1. AgF2 (silver fluoride) (P21/c): PBE+D3(BJ) formation energy -1.09 eV/atom [expt.: AgF2 (Pbca): formation enthalpy = -360 kJ/mol (298 K)]
2. Li3VF7 (R3m): PBE+U formation energy -3.13 eV/atom
3. Rb3K3Ag2O2 (rubidium potassium silver oxide) (P4mm): DFT-r2SCAN (remark: doubtful: it includes the strain energy of another functional's geometry) formation energy -0.62 eV/atom
4. w-InN: BLYP (remark: doubtful: it includes the strain energy of another functional's geometry) formation energy 0.06 eV/atom [expt.: formation enthalpy = -4.8 kcal/mol (298 K)]